Simulation summary

Formula  Space group  Theory  Result
ReTi₂Hf  #71  AM05  density of states within about 0.2 eV of the Fermi level 1.038 states/eV per atom; mean Fermi velocity 2.775 10⁵ m/s
Ti₃Sc  #194  DFT-PBEsol  density of states within about 0.2 eV of the Fermi level 0.995 states/eV per atom